{"formula": "alpha-cristobalite SiO2 (101) surface carrying 4.9 × 10¹⁴ single silanols/cm²", "case": "band of the bend of OH bonded to Si (mixed with the Si-O stretch of OH bonded to Si; motion of the slab's own bonds; one mode per cell) at the reacting site before the step O-H* + Hf(MeCp)2Me(OMe) → O-Hf(MeCp)2(OMe)* + CH4, 1.6 nm² cell", "xc": "rev-vdW-DF2", "remark": "not checked against measurements", "out-of-plane IR intensity per cell [km/mol]": 11}